the reaction Ru(EtCp)(dmpd)* → Ru(CH3C(CH)CHC(CH2)CH3)(EtCp)* + H* on Ru(0001) precovered with 3.8 NH per nm², 1.59 nm² cell, dmpd: 2,4-dimethylpentadienyl / rev-vdW-DF2 (remark: this method missed its lab check on clean surfaces' barriers) / activation energy (E<sub>a</sub>) relative to the adsorbed reactant state: 0.65 eV / transition-state energy relative to that on the clean surface, both referenced to the gas phase: 0.86 eV
the reaction N2H4* → NH2NH* + H* on Mo(110) / r2SCAN+rVV10//rev-vdW-DF2 (remark: the same calculation in rev-vdW-DF2 missed its lab check) / activation energy (E<sub>a</sub>) relative to the adsorbed reactant state: 0.59 eV / energy of the activated complex relative to the reactant in the gas phase: -1.29 eV
reaction Rh(Cp)* → Rh(cyclo[CCHCHCHCH])* + H* on Rh(111) / optB88-vdW//rev-vdW-DF2 (remark: the same calculation in rev-vdW-DF2 missed its lab check) / activation energy (E<sub>a</sub>) relative to the adsorbed reactant state: 1.23 eV
decomposition of surface-bound CH<sub>3</sub>O to surface-bound HCHO and hydrogen adatom on Ir(111) / r2SCAN+rVV10//rev-vdW-DF2 (remark: the same calculation in rev-vdW-DF2 missed its lab check) / activation energy (E<sub>a</sub>) relative to the adsorbed reactant state: 0.30 eV